AgTl2Sb in Amm2 by MS-PBEl (remark: doubtful: it includes the strain energy of another functional's geometry) → ΔHf 0.1 eV/atom
Al3Fe5 in Cmmm, under uniaxial strain of -1.5% in the [001] direction by HSE06 hybrid DFT (remark: doubtful: the cells may be in different spin or electronic states, so their differences needn't come from the stated change) → magnetic moment 1.5 Bohr magnetons per atom
BaCuMnTe3 in P21/m by DFT (PBEsol) → ρ 6.405 g/cm3, mean nearest-neighbour (NN) spacing 2.781 Å, length of lattice vector a 8.667 Å, unit cell dimension b 4.208 Å, c lattice constant 9.513 Å, β (conventional cell) 107.4 °
WMoTa2Si2C6 in Cm, biaxial ε∥ = -1.2%, (001) plane by r2SCAN+D3(BJ)-ATM → average volume per atom 12 A^3/atom
CuNi3Co4 in P2/m, under uniaxial strain of +2% in the [010] direction by r2SCAN meta-GGA → electronic DOS in a window of about ±0.2 eV centered on the Fermi energy 0.812 states/eV per atom, spin polarization near the Fermi level -66.68 %, maximum local spin moment 1.946 μB
Ge5Si2 in R3m, under 4.5 GPa by DFT (PBEsol) → average volume per atom 21 A^3/atom
AgLaSbF in P4/nmm, under uniaxial strain of -2% in the [001] direction by DFT (PBEsol) → electronic DOS in a window of about ±0.2 eV centered on the Fermi energy 0.035 states/eV per atom, strain energy 1.184 meV atom⁻¹, σ_uniaxial (tensile > 0) -0.818 GPa
Ta4VFe5 in P4/mmm by r2SCAN+rVV10 (remark: doubtful) → electronic DOS in a window of about ±0.2 eV centered on the Fermi energy 0.665 states/eV per atom, spin polarization near the Fermi level 50.43 %, maximum local spin moment 2.062 μB
RbPaF6 in Cmme by r2SCAN meta-GGA → calculated electronic band gap 4.6 eV
PtFeBa2O6 in Fm-3m, biaxial ε∥ = -0.8%, (110) plane by DFT (PBEsol) → electronic DOS in a window of about ±0.2 eV centered on the Fermi energy 0.449 states/eV per atom, spin polarization near the Fermi level -12.42 %, maximum local spin moment 3.359 μB, strain energy 1.672 meV atom⁻¹, average in-plane normal stress (+ tensile, − compressive) -2.319 GPa
Al2GaAs3 in P3m1, biaxial ε∥ = +1.2%, (0001) plane by TPSSh → calculated smallest direct gap 1.744 eV
MnPtCo2 in Pmmm by DFT (PBEsol) → average volume per atom 12 A^3/atom
AsOF in P21 by MS-B86bl → calculated smallest direct gap 4.515 eV
Al2Mn2Si in P-3m1 by HSE06 hybrid DFT (remark: doubtful) → ΔHf 0.0 eV/atom
GaNiPtCo in P4/nmm by MACE-MPA-0 (machine-learned potential) (remark: without LO-TO splitting) → highest-frequency Γ mode without LO–TO splitting 217 cm^-1
Ir4MnSc in F-43m by r2SCAN meta-GGA (remark: not the ground state) → calculated electronic band gap 0.0 eV
Cr2MoS2Se4 in P3m1 by rVV10 → ΔHf -0.6 eV/atom
Ti2V2C3 in R3m, +1% biaxial strain in the (0001) plane by r2SCAN meta-GGA → average volume per atom 11 A^3/atom
Ni3Mg2Ba in P4/mmm by DFT (PBEsol) → average volume per atom 17 A^3/atom
M-type lutetium tantalate in C2/c, biaxial ε∥ = -1%, (100) plane by r2SCAN meta-GGA → hole effective mass mh* harmonically averaged over directions 1.899 m0, strain energy 3.078 meV atom⁻¹, average in-plane normal stress (+ tensile, − compressive) -3.645 GPa
C10H7I2NO3S in P-1 by r2SCAN+D3(BJ) → electron effective mass 7.69 m0
wolframite-type gallium tantalate by r2SCAN meta-GGA (remark: doubtful) → hole effective mass mh* harmonically averaged over directions 2.117 m0
FeZrF6 in P4/mmm, P4/mmm order with 33% unlike pairs by v2-sregTM → electronic DOS in a window of about ±0.4 eV centered on the Fermi energy 0.366 states/eV per atom, spin polarization near the Fermi level -76.42 %, maximum local spin moment 3.899 μB
Al3RuHf2 in P63/mmc by PET-OMat-S (machine-learned potential) → ΔHf -0.6 eV/atom
Au3Ti4 in I4/mmm by r2SCAN meta-GGA → ρ 10.99 g/cm3, mean nearest-neighbour (NN) spacing 2.755 Å, length of lattice vector a 3.266 Å, c lattice constant 22.15 Å, average of the 12 shortest interatomic distances from the Au site 2.943 Å
γ′-trinickel aluminide in Pm-3m, biaxial ε∥ = +2%, (001) plane by EAM (force field) → average volume per atom 11 A^3/atom
Ga2SrAsPO7 in R3 by HSE06+BSE → binding energy Eb of the lowest-energy direct exciton 1.026 eV, first bright exciton energy EX 4.055 eV, RI at 589 nm (incl. excitons) 1.881
orthorhombic CuSrO2, under uniaxial strain of -2% in the [010] direction by HSE06 hybrid DFT → average volume per atom 14 A^3/atom
TlSb2 in P6/mmm by TPSS → calculated electronic band gap 0.0 eV
Al3Pt2 in P-3m1, under uniaxial strain of +2.4% in the [0001] direction by r2SCAN meta-GGA → electronic DOS in a window of about ±0.2 eV centered on the Fermi energy 0.161 states/eV per atom, strain energy 7.145 meV atom⁻¹, σ_uniaxial (tensile > 0) 5.870 GPa
Ga2K2S3Se in R3m by r2SCAN+D3(BJ) → ρ 2.766 g/cm3, mean nearest-neighbour (NN) spacing 2.415 Å, length of lattice vector a 3.895 Å, c lattice constant 53.86 Å, average of the 4 shortest interatomic distances from the K site 3.117 Å
Pt2NbSSe5 in P3m1 by r2SCAN+D3(BJ) → electronic DOS in a window of about ±0.2 eV centered on the Fermi energy 0.277 states/eV per atom